At the PBEsol level, a neutral Al interstitial in SrCaZr2Al8 (Cm) (36-atom cell) shows a density of states N(E) averaged over approximately E_F ± 0.4 eV of 0.426 states/eV per atom.

According to LDA, RhCo2 (#187) has a density of states N(E) averaged over approximately E_F ± 0.4 eV of 1.164 states/eV per atom, a degree of spin polarisation around E_F of -26.51 % and a maximum atom-resolved spin moment of 1.938 Bohr magnetons.

According to SCAN, TiZr2N3 (#164) has a density of states N(E) averaged over approximately E_F ± 0.4 eV of 0.349 states/eV per atom.

According to LDA, lead at the bismuth position (PbBi) in Rh2Bi (#225) (1/8 substitution) has a density of states N(E) averaged over approximately E_F ± 0.4 eV of 0.634 states/eV per atom.

According to PBEsol, titanium at the hafnium position (TiHf) in HfZrN2 (#123) (1/8 substitution) has a density of states N(E) averaged over approximately E_F ± 0.4 eV of 0.306 states/eV per atom.

According to r2SCAN+rVV10, a neutral Au vacancy in AuSn2 (Fm-3m) (24-atom cell) has a density of states N(E) averaged over approximately E_F ± 0.4 eV of 0.458 states/eV per atom.

At the revPBE level, Ga3Sn (#8) shows a density of states N(E) averaged over approximately E_F ± 0.4 eV of 0.275 states/eV per atom.

According to LDA, arsenic at the sulfur position (AsS) (next to 3 Mo) in NbMoS2Se2 (#156) ((0001)-oriented, in-plane biaxial strain of -0.8%, 1 of 8 sites doped) (remark: doubtful) has a density of states N(E) averaged over approximately E_F ± 0.4 eV of 0.509 states/eV per atom.

According to PBEsol, W substituting for Hf in Ti2HfCN2 (P-3m1) (1 in 4) has a density of states N(E) averaged over approximately E_F ± 0.4 eV of 0.323 states/eV per atom.

According to PBE, Al5NbC6 (#12) has a density of states N(E) averaged over approximately E_F ± 0.4 eV of 0.486 states/eV per atom.

At the PBE level, As substituting for S in NiCo2S4 (Fd-3m) (12.5% As) shows a density of states N(E) averaged over approximately E_F ± 0.4 eV of 0.449 states/eV per atom.

At the PBE level, Ga substituting for Ta (site 2 of 2) in TaC (P63mc) (1 in 16) shows a density of states N(E) averaged over approximately E_F ± 0.4 eV of 0.423 states/eV per atom.

According to r2SCAN, neutral silicon on the cobalt site (SiCo) in Co2NiSi6 (#71) (36 atoms per supercell) has a density of states N(E) averaged over approximately E_F ± 0.4 eV of 0.212 states/eV per atom.

At the rSCAN level, WMoP2As2 (#8) shows a density of states N(E) averaged over approximately E_F ± 0.4 eV of 0.206 states/eV per atom.

At the r2SCAN level, Cd substituting for Al (next to 8 Al, 2 Ti and 2 W) in TiWAl6 (C2/m) (1 in 18) shows a density of states N(E) averaged over approximately E_F ± 0.4 eV of 0.260 states/eV per atom.

According to PBEsol, silver at the copper position (AgCu) in β-CuPd (1/16 substitution) (remark: doubtful) has a density of states N(E) averaged over approximately E_F ± 0.4 eV of 0.649 states/eV per atom.

At the PBE level, B substituting for N (site 1 of 3) in Hf3TiCN3 (R3m) (16.7% B) shows a density of states N(E) averaged over approximately E_F ± 0.4 eV of 0.309 states/eV per atom.

According to PBE, Ni substituting for Ru in Ru2Pt (Immm) (1 in 18) has a density of states N(E) averaged over approximately E_F ± 0.4 eV of 1.006 states/eV per atom.

At the r2SCAN level, YTh3P7Cl (#8) (distant pair) shows a density of states N(E) averaged over approximately E_F ± 0.4 eV of 0.199 states/eV per atom.

At the WC level, a neutral selenium vacancy (VSe) (6-fold site) in Ti3Se4 (#176) (28 atoms per supercell) shows a density of states N(E) averaged over approximately E_F ± 0.4 eV of 0.739 states/eV per atom.

At the PBE level, nitrogen at the silicon position (NSi) (next to 1 C) in Si7C (#215) (1/28 substitution) (remark: doubtful) shows a density of states N(E) averaged over approximately E_F ± 0.4 eV of 0.135 states/eV per atom.

At the WC level, MoW3Ge4Si4 (I4mm) shows a density of states N(E) averaged over approximately E_F ± 0.4 eV of 0.188 states/eV per atom.

At the PBEsol level, a neutral Ge interstitial in Sn2SiGe3 (P3m1) (24-atom cell) shows a density of states N(E) averaged over approximately E_F ± 0.4 eV of 0.188 states/eV per atom.

At the PBE level, gallium at the silicon position (GaSi) (next to 4 Ge) in SnGe7Si2 (#160) (dopant: Ga, 16.7%) shows a density of states N(E) averaged over approximately E_F ± 0.4 eV of 0.107 states/eV per atom.